[r2SCAN+rVV10] single Ta atom adsorbed at the B step edge (triangular microfacet) of Ir(111) (remark: the program warned about an electronic state): energy at the lower step edge relative to the terrace = -1.096 eV
[HSE06] interstitial H near the interface of SiO2 on the polar faces of 4H-SiC (model 3), 2.0 Å into the amorphous SiO2 from interface 2, the C face, (000-1), of 4H-SiC against SiO2, bonded to 1 C at charge +1, bonded to 1 C at charge -1 (remark: one site in one model; a metastable level; includes a wider rearrangement of the stack; its rebonding leaves an atom further out short of a bond; the H stays a proton, with its electrons on the stack's own atoms; its depth differs with its charge; this method missed its lab check): defect level (0/-1) above E_V of a-SiO₂ = 3.00 eV, E_C − E_t (0/-1, a-SiO₂) = 4.47 eV
[r2SCAN molecular dynamics] hydroxylated α-Al2O3(0001), with 15.3 bridging OH per nm², then modified (added HF: 0.7 per nm²), recoil ejection of F from the surface, kick along the outward normal to the F atom, which has 2 F-Al bonds to the surface and lies 3.22 Å below the highest atom, 1.37 nm² cell at 0 K, one trajectory after a recoil of 9.583 eV: atomic-sphere magnetic moment of the F at t = 46.32 fs = 0.00 μB, atomic-sphere magnetic moment of the F at t = 53.54 fs = 0.00 μB
[r2SCAN with a full core hole] amorphous In-Ga-O with In:Ga = 2:1, O atom (neighbours Ga at 1.95 Å (which has 4 O), In at 2.23 Å (6 O), In at 2.24 Å (5 O), In at 2.35 Å (6 O); 2.42 Å from the defect) at an O vacancy (charge 0; the missing O was bonded to 2 In and 1 Ga; nearest metals In at 1.9 Å, In at 2.1 Å, Ga at 2.2 Å, In at 3.6 Å and In at 3.6 Å), broadening of 1 eV, energy axis shifted so the ZnO peak matches experiment (remark: not checked against measurements; a learned potential made the glass; it may ionize in a larger cell): σ_peak (O K-edge absorption, 1st of 3 peaks) = 1.33 Mb, O K-edge XAS peak cross-section (peak 2 of 3) = 0.78 Mb, maximum cross-section of the 3rd of 3 peaks in the O K-edge absorption spectrum = 0.38 Mb
[PBEsol ΔSCF on r2SCAN+rVV10 geometries] bare θ-TaN(0001), ending in Ta, surface Ta atom (bonded to 3 N, and to N and Si of the adsorbate; 0.1 Å above the adsorbate-free surface's top heavy atom) beside reacted SiMe2(NMe2)2 (split into C4H12NSi (on Ta) and C2H6N (on Ta)), coverage 1.12 per nm² (remark: its lab check passed, but had no case like this; the surface is metastable, as it has a lower form; its calibration, in a metal, may not carry over; other products may be lower): Ta 4f7/2 binding energy (referenced to the Fermi level, calibrated to one measured line) = 22.75 eV
[r2SCAN] additional nickel atom in the amorphous GeSe matrix, charge q = 0, average of all cells (remark: a learned potential made the glass): Bader charge of Ni at the transition state of migration = 0.04 e, total spin moment at the transition state (TS) of the hop = 0.0 μB, nearest-neighbour distance of Ni at the migration saddle point = 2.27 angstrom, E_strain of the glass (transition state of migration) = 0.90 eV
[HSE06] oxygen vacancy after N addition in the near-interface region of Al₂O₃ (amorphous) on In₂O₃(001) (bixbyite), depth in a-Al₂O₃ = 5.2 Å, relative to interface 1 (remark: one site in one model; the passivant doesn't stay bonded at the defect; includes a wider rearrangement of the stack; its depth differs with its charge; this method missed its lab check): E_V-referenced ε(+5/+4) of bixbyite In₂O₃ = 1.25 eV
[rev-vdW-DF2] bare tetragonal SrTiO3(001), TiO2-ended, ordered monolayer of the carboxylic acid C11H5F17O2 (R-COOH → RCOO* + H*, R = 1H,1H,2H,2H-perfluorodecyl, H* on a surface anion), 1-molecule cell, 1.65 molecules/nm² (remark: not checked against measurements): ΔE_rxn per molecule (vs uncoated surface + gas, negative if favourable) = -2.96 eV, SAM formation energy per area vs the unfunctionalized surface and gas-phase precursor (favorable when negative) = -4.9 eV/nm²
[r2SCAN+rVV10] In monomer on Al(110): energy change upon incorporation by exchange with a surface atom = 0.258 eV
[PBEsol on HSE06 geometries] cubic Y₂O₃, Cu_Y center, charge -1, spin 1/2, on the Y site with 6 O at a mean 2.28 Å, about C1 symmetry, nucleus: O with 1 Cu at 2.07 Å and 3 Y at 2.28 to 2.37 Å, 2.07 Å from the atom with the most spin, mean of 2 alike: isotropic hyperfine parameter a for ¹⁷O = -30.7 MHz, ¹⁷O dipolar hyperfine coupling T (A∥ = a_iso + 2T) = -15.3 MHz, electric quadrupole interaction constant eQV_zz/h of O-17 = -3.86 MHz, Voronoi atomic spin population ρ = 0.098 electrons
[r2SCAN] baddeleyite (ZrO₂), Sc_Zr–Ta_Zr, charge 0, atom: Ta with 7 O at 1.94 to 2.24 Å, part of the defect: net Bader charge on Ta in the ground state = 2.93 e
[TASK on r2SCAN+rVV10 geometries] (001)-oriented polar orthorhombic Hf₀.₅Zr₀.₅O₂ (space group Pca2_1) between short-circuited (110)-oriented molybdenum electrodes, 8 cation planes thick, ordered alloy, bcc Mo strained to fit the film, abrupt single-domain model, polarization counted from cubic fluorite, with Hf in place of all the outermost cations at its top interface, polarized toward the top interface (remark: not checked against measurements): change in conduction band offset at the top electrode relative to the stoichiometric interface = 0.03 eV
[r2SCAN] amorphous Ga-Zn oxide (Ga:Zn = 2:1), O atom (bonded to 2 Ga and 1 Zn at 1.85 to 2.03 Å), defect-free, quenched sample 5 (remark: such values missed their lab check; a learned potential made the glass): ¹⁷O QCC (C_Q) = 5.10 MHz, η (EFG) = 0.64
[RPBE] a single Mo adatom at a B step (with a triangular microfacet) of Mg(0001) (remark: the same calculation in r2SCAN+rVV10 missed its lab check on barriers; the adatom is metastable, as it's lower once it enters or rearranges the surface; functionals disagree on its spin): E_d on the upper terrace (hop mechanism) = 0.030 eV, diffusion barrier for hopping along the lower step edge = 0.184 eV, hopping barrier for interlayer transport down the step, measured from the upper-edge site = 0.430 eV, Ehrlich–Schwoebel barrier for hopping (step-descent saddle energy minus terrace saddle energy) = 0.277 eV, activation energy for step descent via the exchange mechanism, starting at the upper edge = 0.010 eV, Ehrlich-Schwoebel (ES) barrier, exchange mechanism, as descent saddle minus terrace saddle = -0.143 eV
[PBE0-D3(BJ) on r2SCAN+rVV10 geometries] GeS₂ (amorphous), reaction Ge-S + HBr → Ge-Br + H-S of one molecule with one Ge-S bond, single site chosen for a low-energy product: bond length 2.14 Å, Ge under attack with 3 S neighbors, departing S with 2 Ge neighbors and a bond angle of 104° (remark: a learned potential made the glass; the molecule splits at another bond first; the attacked bond doesn't fully break): theoretical band gap E_g of the simulation cell (Γ point, product) = 3.04 eV
[PBEsol ΔSCF on HSE06 geometries] HfO₂ layer on the (001) surface of silicon, added Sb atom (bonded to 1 O at 2.02 Å and 2 Si at 2.61 to 2.62 Å; 0.1 Å into the Si from the interface) at a Si dangling bond (backed by two Si and one O) with Sb in place of the Si (charge 0; 0.1 Å into the Si from the interface) in a stack (remark: atoms' shifts narrowly missed their lab check; one small model of the interface): difference of the Sb 3d binding energy from that of gaseous SbH3 (the solid's counted from the valence band maximum of Si, and the gas's from the vacuum level) = -6.83 eV